Calculated properties

According to DFT-r2SCAN, BeHgZn2Te2Se2 (P1, triclinic) has a calculated lowest direct bandgap of 1.444 eV.

At the DFT-HSE06 level, BeCuGaSe3 (Cc, monoclinic) ((001) biaxial strain, ε∥ = +1%, ε⊥ = 0) shows a calculated lowest direct bandgap of 2.042 eV, an elastic strain energy of 2.045 meV atom⁻¹ and a ⟨σ∥⟩ (tension positive) of 1.658 GPa.